DFT results

According to r2SCAN+rVV10, the reaction O-H* + GeCl4 → O-GeCl3* + HCl on methylated amorphous SiO2 (a model of SiOCH), with 2.8 Si-CH3 and 1.4 OH per nm² (1.45 nm² cell) (remark: one patch of a glass that a learned potential made; the slab may have a lower form) has a dTS(H–Cl) of the bond formed in the reaction of 1.66 Å, a dTS(Ge–O) of the bond formed in the reaction of 1.87 Å, a dTS(O–H) of the bond cleaved in the reaction of 1.11 Å, a dTS(Ge–Cl) of the bond cleaved in the reaction of 2.66 Å, a lower bound on the imaginary frequency of the transition state of 203 cm^-1 and a ZPE(TS) − ZPE(separated reactants) of -0.06 eV.
According to r2SCAN+rVV10, the reaction H(g) + Cl* → HCl(g) (abstraction by a radical) at a surface Si atom on Cl/Si(110) (1.25 nm² cell) (remark: includes the strain of a crowded layer) has a d(H–Cl) at the TS (bond formed) of 1.79 Å, a TS bond length of the Si–Cl bond that is cleaved of 2.16 Å and a lower bound on the imaginary frequency of the transition state of 629 cm^-1.
According to r2SCAN+rVV10, the reaction MoOCl4* + H2 → MoHOCl3* + HCl on amorphous Al2O3 with 7.2 OH per nm², carrying the product of MoCl5 → MoCl4* + Cl* (with one of the surface's O pulled off it and onto the Mo in the product's settled form, so that the unit has no bond to the surface) (1.11 nm² cell) (remark: one patch of a glass that a learned potential made; the precursor's own reaction is doubtful; the slab has a lower form) has a dTS(H–Cl) of the bond formed in the reaction of 1.91 Å, a dTS(Mo–H) of the bond formed in the reaction of 1.97 Å, a transition-state distance of the cleaved H-H bond of 0.82 Å, a dTS(Mo–Cl) of the bond cleaved in the reaction of 3.43 Å, a lower bound on the imaginary frequency of the transition state of 72 cm^-1 and a ZPE(TS) − ZPE(separated reactants) of 0.12 eV.